| formula | system | functional | remark | log10 of the uptake rate on TiN(100) over that on Al$_{2}$O$_{3}$ at 150 °C | log10 of the uptake rate on TiN(100) over that on Al$_{2}$O$_{3}$ at 250 °C | log10 of the uptake rate on TiN(100) over that on Al$_{2}$O$_{3}$ at 350 °C |
|---|---|---|---|---|---|---|
| bare TiN(100) vs. a-Al$_{2}$O$_{3}$, σ(OH) = 7.2 nm⁻² | initial uptake of Mo(C6H6)2 after the inhibitor aniline (100 Pa; a layer with a one-molecule gap in each cell wherever it stays), at 10 Pa precursor | transition-state theory on rev-vdW-DF2//r2SCAN+rVV10 (no better than guessing on published processes) | this method missed its lab check on sticking probabilities; first steps on ideal surfaces, not a film's selectivity; one patch of a glass that a learned potential made; the slab has a lower form; this approach missed its lab check on selectivity; uptake on TiN(100) is rough | 7.4 | 5.8 | 4.7 |